crystal, symmetry, method, "ħω_p,a [eV]", plasma frequency ωp along b [eV], "ħω_p,c [eV]", plasma frequency maximized over polarization directions [eV]
orthorhombic Bi2 Si2 Y5, "Cmce, orthorhombic", r2SCAN+rVV10, 1.20, 2.17, 2.06, 2.17
MgPdAl, Pnma, r2SCAN+rVV10, 4.70, 6.55, 5.36, 6.55
tetragonal Ag4 Li4 Sn1, "I4/mmm, tetragonal", r2SCAN+rVV10, 5.61, 5.61, 5.75, 5.75
tetragonal Hf1 Ir2, "I4_1/amd, tetragonal", r2SCAN+rVV10, 5.54, 5.54, 2.85, 5.54
hexagonal Ag1 Li2, "P6/mmm, hexagonal", r2SCAN+rVV10, 6.66, 6.66, 6.69, 6.69
shandite-type Ni3Tl2S2, -, r2SCAN+rVV10, 3.08, 3.08, 2.37, 3.08
cubic Bi1 Hg1 Li2, "Fm-3m, cubic", r2SCAN+rVV10, 6.67, 6.67, 6.67, 6.67
hexagonal B6 Nb2 V1, "P6/mmm, hexagonal", r2SCAN+rVV10, 6.93, 6.93, 6.12, 6.93
monoclinic Pd5 Te1, "C2/m, monoclinic", r2SCAN+rVV10, 3.53, 3.91, 2.95, 3.91
trigonal Cs1 Sn6 Te8, "P-3, trigonal", r2SCAN+rVV10, 1.29, 1.29, 2.45, 2.45
orthorhombic Na1 Pb4 S5, "Immm, orthorhombic", r2SCAN+rVV10, 2.02, 3.41, 1.58, 3.41
LiLa3Ti4O12, Cm, r2SCAN+rVV10, 2.42, 2.36, 0.59, 2.42